We ran r²SCAN on LiScIrSb [F-43m] and found that its r2SCAN band gap without spin-orbit coupling is 1.11 eV.
When Pd3Bi2S2 [I213] is calculated with r²SCAN, the Pd 4d projected DOS at the Fermi level (states/eV per Pd atom) is 0.11, the Bi 6s projected DOS at the Fermi level (states/eV per Bi atom) is 0.019, the Bi 6p projected DOS at the Fermi level (states/eV per Bi atom) is 0.36 and the S 3p projected DOS at the Fermi level (states/eV per S atom) is 0.15.